Simulation summary

Within r2SCAN+D3(BJ), trigonal selenium (space group P3₁21) (uniaxial [0001] strain of +3%, laterally clamped) is found to have an energy relative to the unstrained cell of 6.691 meV/atom and a uniaxial stress, positive in tension of 2.613 GPa. MgZnTe2 (space group I-42d) (+1% biaxial strain in the (110) plane, other dimensions held) was studied in PBEsol, where its lowest optical phonon at the zone centre (negative if imaginary) equals 52.98 cm⁻¹. Pt₂LuSi₂ (space group I4/mmm) was studied in PET-OMat-S (machine-learned potential), where its lowest optical phonon at the zone centre (negative if imaginary) equals 32.67 cm⁻¹. Within r2SCAN+rVV10, CoRhFeSi (space group F4̄3m) (uniaxial strain ε = -2% along [001]) is found to have a volume of 12.0 Å³/atom.